Calculated properties

Formula; Space group; Case; lab value; Method; Remark; Result
In3Au2P5; P4/mmm, tetragonal; -; -; PBEsol; -; formation enthalpy 0.14 eV per atom
Al6Si5; R-3c, rhombohedral; under uniaxial strain of -1% in the [0001] direction; -; HSE06; -; "calculated direct band gap 1.364 eV; mh* (harmonic average over directions) 0.353 m₀; energy relative to the unstrained structure 1.004 meV per atom; σ_uniaxial (tensile > 0) -1.658 GPa"
Ti2NbTe4; C2/m, monoclinic; -; -; r²SCAN; doubtful: the cells may be in different spin or electronic states, so their differences needn't come from the stated change; "density of states N(E) averaged over approximately EF ± 0.2 eV 0.616 states/eV per atom; degree of spin polarisation around EF 22.91 %; largest on-site spin moment 0.859 Bohr magnetons"
ordered In0.25Ga0.375Al0.375As; P3m1, trigonal; P3m1-type order, 20% pairs of dissimilar atoms; -; HSE12s; -; calculated VBM–CBM gap 1.23 eV
ordered MgSe0.5Te0.5; Cm, monoclinic; ordered Cm structure; -; PBEsol; -; calculated VBM–CBM gap 1.90 eV
WSSe; P-6m2; +0.5% biaxial strain in the (0001) plane; -; rev-vdW-DF2; -; "mh* (harmonic average over directions) 0.747 m₀; energy relative to the unstrained structure 0.717 meV per atom; mean biaxial stress (tension positive) 1.272 GPa"
ZnTe; F-43m; +1.12% shear strain between [110] and [001]; unstrained ZnTe (cubic, F-43m): electron mass = 0.122 m_e; HSE06; -; electron band mass 0.11 m₀
PdCuAuIn; Pmmm, orthorhombic; under 3 GPa pressure; -; SCAN+rVV10; -; calculated VBM–CBM gap 0.00 eV